V₄CrCo (space group P4/mmm, #123) by PET-OMat-S (machine-learned potential) -> G_Hill 54.21 GPa, E_VRH 148.7 GPa, C11 280.6 GPa, C12 163.6 GPa, C13 139.3 GPa, C33 284.6 GPa
KRuO₃ (space group R3̄m, #166) by PET-OMat-S (machine-learned potential) -> G_Hill 27.47 GPa, E_VRH 71.72 GPa, C11 170.9 GPa, C12 91.48 GPa, C13 19.31 GPa, C33 60.12 GPa
CrRu₂Zn (space group P4/mmm, #123) by MACE-MPA-0 (machine-learned potential) -> G_Hill 91.67 GPa, E_VRH 240.1 GPa, C11 300.9 GPa, C12 166.2 GPa, C13 176.2 GPa, C33 256.5 GPa
Mg₃CoF₈ (space group C2/m, #12) by MACE-MPA-0 (machine-learned potential) -> G_Hill 46.68 GPa, E_VRH 119.5 GPa, VRH Poisson's ratio 0.280, longitudinal sound speed in the polycrystalline material 6.731 km s⁻¹, S-wave velocity of the polycrystalline material 3.721 km s⁻¹, elastic Debye temperature θ_D 544.5 K